Simulation summary

formula  space group  system  functional  remark  formation energy [eV]
argyrodite Li6PO5Cl  -  neutral Li vacancy, supercell size: 52 atoms, reference: pure elements  DFT-HSE06  doubtful: it includes the strain energy of another functional's geometry  4.60
La2PtAuZn4  Amm2, #38  neutral La vacancy (next to 3 Au and 10 Zn), supercell size: 32 atoms, reference: pure elements  DFT-HSE06  doubtful: it includes the strain energy of another functional's geometry  2.60
In2Al2AsSb3  Cm, #8  neutral As-on-Al antisite defect (site 2 of 4), supercell size: 48 atoms, reference: pure elements  MACE-MPA-0 (machine-learned potential)  -  1.16
Pd9Al2Bi  P4/mmm  neutral Pd vacancy (site 1 of 4), 48-atom cell, from the pure elements  PET-OMat-S (machine-learned potential)  -  0.68
Ga2Al4N3P3  Cm, #8  neutral Ga vacancy (3-fold site), supercell size: 24 atoms, reference: pure elements  DFT-PBEsol  doubtful  4.39
Zr3RhGa5  P31m, #157  neutral Ga vacancy (9-fold site), supercell size: 27 atoms, reference: pure elements  MACE-MPA-0 (machine-learned potential)  -  1.60
Y2Cr2CSi2  C2/m, #12  neutral Cr-on-Y antisite defect, supercell size: 28 atoms, reference: pure elements  DFT-PBEsol  -  3.55
ZrTe3  -  neutral Te vacancy (next to 4 Zr) in a sheet, 32-atom cell, Te-rich  PET-MAD-S 1.6 (machine-learned potential)  -  1.66
Cd5Zn3Se6Te2  R3m  neutral Se vacancy (site 6 of 6), 48-atom cell, from the pure elements  SG4  doubtful: it includes the strain energy of another functional's geometry  2.85
Pt4PdAu  P4/mmm, #123  neutral Pt-on-Pd antisite defect, supercell size: 24 atoms, reference: pure elements  DFT-r2SCAN  -  0.00
Pb2SSe  Pm  neutral Se-on-S antisite (site 1 of 3), 24-atom cell, from the pure elements  DFT-r2SCAN  -  -0.03
TaMoSe4  -  neutral Mo-on-Ta antisite defect in a sheet, supercell size: 36 atoms, reference: pure elements  DFT-PBEsol  -  0.27
FeCoAs4  P2/m, #10  neutral As vacancy (next to 1 As, 2 Co and 1 Fe), supercell size: 24 atoms, reference: pure elements  DFT-PBEsol  -  2.80
Pd5Ag  P4/mmm, #123  neutral Pd vacancy (site 3 of 3), in the palladium-rich limit, using a cell of 54 atoms  r2SCAN+D3(BJ)  doubtful: it includes the strain energy of another functional's geometry  1.60
Ti2NbRh3  P4/mmm, #123  neutral Rh-on-Ti antisite defect, supercell size: 24 atoms, reference: pure elements  rMS-RPBEl  doubtful: it includes the strain energy of another functional's geometry  1.07
Ge5Si  C2  neutral Cu interstitial, 48-atom cell, Si-rich  WC  doubtful: it includes the strain energy of another functional's geometry  0.69
PtNi6Ge  P-6m2, #187  neutral Ni vacancy (site 2 of 2), supercell size: 24 atoms, reference: pure elements  optPBE-vdW  doubtful: it includes the strain energy of another functional's geometry  0.70
Bi2WO6  P42/mnm, #136  neutral Bi-on-W antisite defect, supercell size: 36 atoms, reference: pure elements  DFT-r2SCAN  -  6.39
Ba2Bi2Se5  P-3m1, #164  neutral Bi-on-Se antisite defect (next to 6 Ba), supercell size: 36 atoms, reference: pure elements  rVV10  -  3.64
Ga8P3As2Sb3  P3m1, #156  neutral Sb-on-P antisite defect (site 3 of 3), supercell size: 48 atoms, reference: pure elements  GAM  doubtful: it includes the strain energy of another functional's geometry  0.70
Ba2PI  R-3m  neutral Ba vacancy, 28-atom cell, from the pure elements  DFT-r2SCAN  -  4.87
PtTe2  Pa-3, #205  neutral Te vacancy, in the platinum-rich limit, using a cell of 24 atoms  revTPSS  doubtful: it includes the strain energy of another functional's geometry  1.58
SrPt2O6  P-31m, #162  neutral Pt self-interstitial, supercell size: 27 atoms, reference: pure elements  LAK  doubtful: it includes the strain energy of another functional's geometry  -1.77
LaRh6In5  Cmmm  neutral Rh vacancy (14-fold site), 36-atom cell, from the pure elements  DFT-r2SCAN  -  0.74
CdZn3SnO6  R3m  neutral O vacancy (next to 1 Zn), 33-atom cell, from the pure elements  DFT-r2SCAN  -  3.06
HfCo3Al2  P-3m1  neutral Hf-on-Al antisite (next to 3 Al, 8 Co and 3 Hf), 36-atom cell, from the pure elements  r2SCAN+rVV10  doubtful: it includes the strain energy of another functional's geometry  0.55
Zn2SeTe  P3m1, #156  neutral Te vacancy (site 3 of 4), supercell size: 48 atoms, reference: pure elements  r2SCAN+D3(BJ)-ATM  doubtful: it includes the strain energy of another functional's geometry  3.64
CaLa2Pd2  P4/mbm  neutral Ca vacancy, 30-atom cell, from the pure elements  TM  doubtful: it includes the strain energy of another functional's geometry  1.45
AsSeCl  C2/m, #12  neutral As-on-Se antisite defect, supercell size: 36 atoms, reference: pure elements  HSE06+D3(BJ)  doubtful: it includes the strain energy of another functional's geometry  1.35
LaAg3Zn2  P6/mmm  neutral La vacancy, 36-atom cell, from the pure elements  PET-OMat-S (machine-learned potential)  -  2.17
Sc3In3AlN7  R3m, #160  neutral Sc-on-In antisite defect (site 2 of 3), supercell size: 42 atoms, reference: pure elements  DFT-PBEsol  -  -4.57
Mg3Pt2Au  P4/mmm, #123  neutral Mg-on-Au antisite defect, supercell size: 54 atoms, reference: pure elements  DFT-HSE06  doubtful: it includes the strain energy of another functional's geometry  0.83